According to DFT-r2SCAN, orthorhombic BaLaCu₄O₈ (space group Pmmm) (remark: the magnetic order is undecided) has a magnetic moment of 0.07 μB per atom.
According to r²SCAN+rVV10, orthorhombic Au₂O(SO₄) (space group Cmme) has a magnetic moment of 0.00 μB per atom.
At the DFT-r2SCAN level, hexagonal K₂UTcO₆ (space group P6̄m2) shows a magnetic moment of 0.00 μB per atom.
At the DFT-PBE level, orthorhombic Ca₂MnP₂ (space group Ibam) shows a magnetic moment of 0.00 μB per atom.
According to DFT-r2SCAN, cubic ZrCo₂Be (space group Fm3̄m) has a magnetic moment of 0.00 μB per atom.
According to DFT-HSE06, Cu2(CO3)Br2 (space group C2) has a magnetic moment of 0.00 μB per atom.
According to DFT-PBE, tetragonal Ta₂Os (space group I4/mmm) has a magnetic moment of 0.00 μB per atom.
According to DFT-r2SCAN, tetragonal Cs₂AuSbCl₆ (space group I4/mmm) has a magnetic moment of 0.00 μB per atom.
At the r²SCAN+U level, monoclinic Mo₂O₅ (space group C2/c) shows a magnetic moment of 0.29 μB per atom.
According to DFT-r2SCAN, orthorhombic Li₂CO₃ (space group Cmc2₁) has a magnetic moment of 0.00 μB per atom.
At the r²SCANh level, hexagonal TlVCl₃ (space group P6₃/mmc) shows a magnetic moment of 0.00 μB per atom.
At the DFT-r2SCAN level, hexagonal ScIrSn (space group P6̄2m) shows a magnetic moment of 0.00 μB per atom.
At the DFT-r2SCAN level, orthorhombic NaPrCr₂O₆ (space group Cmmm) (remark: 4f moments left out) shows a magnetic moment of 0.00 μB per atom.
According to r²SCAN+rVV10, hexagonal Ni₂ZrSi (space group P6₃/mmc) (remark: the magnetic order is undecided) has a magnetic moment of 0.06 μB per atom.
According to r²SCAN+rVV10, TeI6 (space group P21/m) has a magnetic moment of 0.00 μB per atom.
According to DFT-r2SCAN, FeRh2Se4 (space group C2/m) has a magnetic moment of 0.00 μB per atom.
At the DFT-PBE level, cubic SrTiO₃ (space group Pm3̄m) shows a magnetic moment of 0.00 μB per atom.
At the DFT-PBE level, eta-AuSn₄ (space group Ccce) shows a magnetic moment of 0.00 μB per atom.
At the DFT (LDA) level, monoclinic NaSb₃O₈ (space group P2) shows a magnetic moment of 0.00 μB per atom.
According to DFT-PBE, Ta4Fe5Si3 (space group Amm2) has a magnetic moment of 0.19 μB per atom.
At the DFT-r2SCAN level, CsTh2Se6 (space group Immm) shows a magnetic moment of 0.00 μB per atom.
At the DFT-PBE level, rhombohedral Ta₂W₂O₁₁ (space group R3̄m) shows a magnetic moment of 0.00 μB per atom.
According to DFT-PBE, orthorhombic Ir₄Be₃B (space group Cmmm) has a magnetic moment of 0.00 μB per atom.
At the r²SCAN+rVV10 level, tetragonal Ba₃CoO₅ (space group I4/mcm) shows a magnetic moment of 0.00 μB per atom.